Calculated properties

Task: estimate the PBEsol result for the Bi2Sr3 (0001) surface (R-3c) (10.8 Å film).
Answer: ionization potential 2.18 eV

Q: What does HISS give for a sheet of Ga2TeS?
A: The ionization potential is 6.27 eV.

Task: estimate the HISS result for a tellurium-on-bromine substitution (Te_Br) (next to 3 Pb) in a sheet of Pb2CaBr6 (1 in 18) (remark: doubtful).
Answer: ionization potential 7.30 eV

Q: What does TM give for the InSrP (100) surface (P4/nmm) (4.3 Å film)?
A: The ionization potential is 3.53 eV.

Q: What does vdW-DF-cx give for the HgCd2SSe2 (11-20) surface (P3m1) (4.3 Å film)?
A: The ionization potential is 5.72 eV.

Q: What does r²SCAN give for the ordered Cd0.2Zn0.8S0.2Se0.8 (100) surface (I-4m2) (8.0 Å film)?
A: The ionization potential is 5.87 eV.

Q: What does PBEsol give for the ordered Cd0.25Zn0.75Se0.5Te0.5 (11-20) surface (R3m) (4.2 Å film)?
A: The ionization potential is 5.57 eV.

Task: estimate the HSE06 result for the (110) surface of LiScPdSn (F-43m) (4.6 Å film).
Answer: ionization potential 3.01 eV

Q: What does SOGGA give for the SnCu2Tl2Se4 (110) surface (Fmm2) (16.0 Å film)?
A: The ionization potential is 5.10 eV.

Task: estimate the PBEsol result for the CdPb2S3 (100) surface (Immm) (8.0 Å film).
Answer: ionization potential 4.61 eV

Q: What does HSE06 give for the TlAuS2 (100) surface (P4/mbm) (11.1 Å film)?
A: The ionization potential is 5.63 eV.

Task: estimate the EV93 result for the BiMgBaH (100) surface (P4/nmm) (9.4 Å film).
Answer: ionization potential 2.90 eV